| Formula | System | Theory | Remark | Infrared intensity (per cell, field normal to the surface) [km/mol] |
|---|---|---|---|---|
| (101)-oriented alpha-cristobalite SiO₂ with 4.9 Q3 Si-OH surface sites per nm² | band of the O-H stretch of OH bonded to Si (one mode per cell) at the reacting site after the step Hf-O-H* + TiCl4 → Hf-O-TiCl3* + HCl (earlier: HfCl4 binds at O-H and loses Cl as HCl, then H2O replaces the grafted group's Cl with OH, releasing HCl (three times)), 1.6 nm² cell | rev-vdW-DF2 | not checked against measurements; the product may have lower forms | 2.6 |